Calculated properties

[optB88-vdW] Pd2Te3 (space group R-3m): electronic density of states near the Fermi level (within about 0.2 eV) = 0.400 states/eV per atom
[vdW-DF2] trigonal Ba₃LaSn₂O₉ (space group P3̄m1), Al atom occupying a Sn lattice site, 1 in 4 (remark: doubtful: it includes the strain energy of another functional's geometry): substitution energy E_sub = -2.31 eV